Calculated properties

We ran HSE06-D3(BJ)//r²SCAN+rVV10 on the reaction Y* + 3 F* + 3 HCOOH(g) → Y vacancy + Y(HCOO)3(g) + 3 HF(g) at a top Y atom (originally bonded to 3 O and 3 F) on fluorinated bixbyite Y2O3(111), with 3.1 F per nm² (1.94 nm² cell) (remark: r2SCAN+rVV10 missed its lab check on which materials etch) and found that its overall reaction energy per atom removed is 7.91 eV.